[Ni(C<sub>2</sub>H<sub>3</sub>N<sub>3</sub>)(H<sub>2</sub>O)<sub>5</sub>]²⁺ + C<sub>2</sub>H<sub>3</sub>N<sub>3</sub> ⇌ [Ni(C<sub>2</sub>H<sub>3</sub>N<sub>3</sub>)<sub>2</sub>(H<sub>2</sub>O)<sub>4</sub>]²⁺ + H<sub>2</sub>O in water, ligand, in any protonation state: 1,2,4-triazole / LC-ωPBE-D3(BJ)/SMD//B3LYP-D4 with no outer waters (remark: the same calculation in ωB97M-V/SMD missed its lab check; the method's mean absolute error on like measurements is 8.8 log units) / base-10 logarithm of the binding constant K at 25 °C 3.0
[Co(H<sub>2</sub>O)<sub>6</sub>]^3+ + C<sub>6</sub>H<sub>4</sub>N<sub>3</sub>^- <=> [Co(C<sub>6</sub>H<sub>4</sub>N<sub>3</sub>)(H<sub>2</sub>O)<sub>5</sub>]^2+ + H<sub>2</sub>O (aqueous), ligand, in any protonation state: benzotriazole / LC-ωPBE-D3(BJ)/SMD//B3LYP-D4 with no outer waters (remark: the same calculation in ωB97M-V/SMD missed its lab check; the method's mean absolute error on like measurements is 8.8 log units; a ligand is largely a radical, so the oxidation state is only formal) / base-10 logarithm of the binding constant K at 25 °C 25.1
the aqueous equilibrium [Ni(H2O)6]²⁺ + H2PO4⁻ ⇌ [Ni(H2PO4)(H2O)5]⁺ + H2O, ligand, in any protonation state: phosphate / PBE0-D3(BJ)/SMD//B3LYP-D4 with no outer waters (remark: the same calculation in ωB97M-V/SMD missed its lab check; the method's mean absolute error on like measurements is 8.8 log units) / base-10 logarithm of the binding constant K at 25 °C 6.5
[Cr(H<sub>2</sub>O)<sub>6</sub>]^3+ + C<sub>2</sub>H<sub>2</sub>N<sub>3</sub>^- <=> [Cr(C<sub>2</sub>H<sub>3</sub>N<sub>3</sub>)(OH)(H<sub>2</sub>O)<sub>4</sub>]^2+ + H<sub>2</sub>O (aqueous), ligand, in any protonation state: 1,2,4-triazole / PBE0-D3(BJ)/SMD//B3LYP-D4 with no outer waters (remark: the same calculation in ωB97M-V/SMD missed its lab check; the method's mean absolute error on like measurements is 8.8 log units) / base-10 logarithm of the binding constant K at 25 °C 22.5
the aqueous equilibrium [AuI(H2O)] + I⁻ ⇌ [AuI2]⁻ + H2O / ωB97M-V/SMD//B3LYP-D4 with 12 explicit outer waters plus a DLPNO-CCSD(T) correction found without them (remark: the same calculation in ωB97M-V/SMD missed its lab check; the method's mean absolute error on like measurements is 2.3 log units) / base-10 logarithm of the binding constant K at 25 °C 11.7
aqueous equilibrium [Au(H2O)2]⁺ + SO4²⁻ ⇌ [Au(SO4)(H2O)]⁻ + H2O, ligand, in any protonation state: sulfate / PBE0-D3(BJ)/SMD//B3LYP-D4 with no outer waters (remark: the same calculation in ωB97M-V/SMD missed its lab check; the method's mean absolute error on like measurements is 8.8 log units) / base-10 logarithm of the binding constant K at 25 °C 9.9
the aqueous equilibrium [Y(H2O)8]³⁺ + C6H4O2²⁻ ⇌ [Y(C6H4O2)(H2O)6]⁺ + 2 H2O, ligand, in any protonation state: catecholate / PBE0-D3(BJ)/SMD//B3LYP-D4 with 12 explicit outer waters (remark: the same calculation in ωB97M-V/SMD missed its lab check; the method's mean absolute error on like measurements is 2.2 log units) / base-10 logarithm of the binding constant K at 25 °C 17.6
conversion of [Cu(H<sub>2</sub>O)<sub>4</sub>]⁺ plus C<sub>2</sub>H<sub>8</sub>N<sub>2</sub> to [Cu(C<sub>2</sub>H<sub>8</sub>N<sub>2</sub>)(H<sub>2</sub>O)]⁺ plus 3 H<sub>2</sub>O in aqueous medium, ligand, in any protonation state: ethylenediamine / r2SCAN-D4/SMD//B3LYP-D4 with no outer waters (remark: the same calculation in ωB97M-V/SMD missed its lab check; the method's mean absolute error on like measurements is 8.8 log units) / base-10 logarithm of the binding constant K at 25 °C 12.9
reaction [Ni(HO<sub>2</sub>)(H<sub>2</sub>O)<sub>5</sub>]⁺ + HO<sub>2</sub>⁻ ⇌ [Ni(HO<sub>2</sub>)<sub>2</sub>(H<sub>2</sub>O)<sub>4</sub>] + H<sub>2</sub>O in water, ligand, in any protonation state: peroxide / r2SCAN-D4/SMD//B3LYP-D4 with 12 explicit outer waters (remark: the same calculation in ωB97M-V/SMD missed its lab check; the method's mean absolute error on like measurements is 1.9 log units) / base-10 logarithm of the binding constant K at 25 °C 2.5
aqueous-phase ligand exchange [Co(C<sub>2</sub>H<sub>4</sub>NO<sub>2</sub>)(H<sub>2</sub>O)<sub>4</sub>]⁺ + C<sub>2</sub>H<sub>4</sub>NO<sub>2</sub>⁻ → [Co(C<sub>2</sub>H<sub>4</sub>NO<sub>2</sub>)<sub>2</sub>(H<sub>2</sub>O)<sub>2</sub>] + 2 H<sub>2</sub>O, ligand, in any protonation state: glycinate / ωB97M-V/SMD//B3LYP-D4 with no outer waters (remark: this method missed its lab check; the method's mean absolute error on like measurements is 8.1 log units) / base-10 logarithm of the binding constant K at 25 °C 9.7 / standard Gibbs free energy of reaction at 25 °C -55.5 kJ/mol
the aqueous equilibrium [Cu(C2H8N2)(H2O)]⁺ + C2H8N2 ⇌ [Cu(C2H8N2)2]⁺ + H2O, ligand, in any protonation state: ethylenediamine / LC-ωPBE-D3(BJ)/SMD//B3LYP-D4 with no outer waters (remark: the same calculation in ωB97M-V/SMD missed its lab check; the method's mean absolute error on like measurements is 8.8 log units) / base-10 logarithm of the binding constant K at 25 °C 9.0
formation of [Co(NO<sub>3</sub>)(H<sub>2</sub>O)<sub>5</sub>]⁺ from [Co(H<sub>2</sub>O)<sub>6</sub>]²⁺ and NO<sub>3</sub>⁻ with release of H<sub>2</sub>O in aqueous solution, ligand, in any protonation state: nitrate / PBE0-D3(BJ)/SMD//B3LYP-D4 with no outer waters (remark: the same calculation in ωB97M-V/SMD missed its lab check; the method's mean absolute error on like measurements is 8.8 log units) / base-10 logarithm of the binding constant K at 25 °C 1.9
the aqueous equilibrium [Ti(H2O)6]³⁺ + NH3 ⇌ [Ti(NH3)(H2O)5]³⁺ + H2O / PBE0-D3(BJ)/SMD//B3LYP-D4 with 12 explicit outer waters (remark: the same calculation in ωB97M-V/SMD missed its lab check; the method's mean absolute error on like measurements is 2.2 log units) / base-10 logarithm of the binding constant K at 25 °C 2.2
the aqueous equilibrium [TiF2(H2O)4]⁺ + F⁻ ⇌ [TiF3(H2O)3] + H2O / LC-ωPBE-D3(BJ)/SMD//B3LYP-D4 with no outer waters (remark: the same calculation in ωB97M-V/SMD missed its lab check; the method's mean absolute error on like measurements is 8.8 log units) / base-10 logarithm of the binding constant K at 25 °C 15.8
the aqueous equilibrium [RhCl4(H2O)2]⁻ + Cl⁻ ⇌ [RhCl5(H2O)]²⁻ + H2O / ωB97M-V/SMD//B3LYP-D4 with 12 explicit outer waters plus a DLPNO-CCSD(T) correction found without them (remark: the same calculation in ωB97M-V/SMD missed its lab check; the method's mean absolute error on like measurements is 2.3 log units) / base-10 logarithm of the binding constant K at 25 °C -1.1
the aqueous equilibrium [Cd(H2O)7]²⁺ + C3H3N2⁻ ⇌ [Cd(C3H3N2)(H2O)5]⁺ + 2 H2O, ligand, in any protonation state: pyrazole / ωB97M-V/SMD//B3LYP-D4 with 12 explicit outer waters plus a DLPNO-CCSD(T) correction found without them (remark: the same calculation in ωB97M-V/SMD missed its lab check; the method's mean absolute error on like measurements is 2.3 log units) / base-10 logarithm of the binding constant K at 25 °C 7.7